Calculated properties

With MACE-MPA-0 (machine-learned potential), we obtain for the (001) orthorhombic perovskite sodium tantalum oxide surface (space group Pnma, no. 62) (film 10.9 angstroms in thickness) a specific surface energy of 0.96 J/m2. With r2SCAN+rVV10, we obtain for the V_C^0 defect in rock salt titanium monocarbide (32-atom supercell, Ti-rich conditions) (remark: doubtful: it includes the strain energy of another functional's geometry) a defect formation enthalpy ΔHf of -0.92 eV. Calculations on a sheet of W2MoS3Se3 (space group Cm) (1 layer) with vdW-DF2 (remark: doubtful) yield an EA of 4.57 eV. Calculations on Bi substituting for Ta in TaNbN2 (space group P-6m2) (1 in 9) with PBEsol yield an average DOS within approximately ±0.4 eV of the Fermi level of 0.208 states/eV per atom. With HSE06@PBE, we obtain for the (010) hafnium dioxide surface (space group P2_12_12, no. 18) (film 7.7 angstroms in thickness) a calculated band-gap energy of 3.47 eV. Measurements on bulk HfO2 (monoclinic, P21/c) find a band gap of 5.7 eV. With PBEsol, we obtain for GeSn4SiN8 (space group Pm, no. 6) an average bond length from Si to its 4 closest atoms of 1.789 Å and an average bond length from Sn to its 4 closest atoms of 2.026 Å. With PBE, we obtain for the (110) TiNiSi surface (space group F-43m, no. 216) (film 3.9 angstroms in thickness) an EA of 3.73 eV. Calculations on a film with its surfaces parallel to the (11-20) planes of cesium monoxide (about 8 Å thick, with potassium in place of the outermost cesium) with HSE06@PBE yield a calculated band-gap energy of 1.71 eV.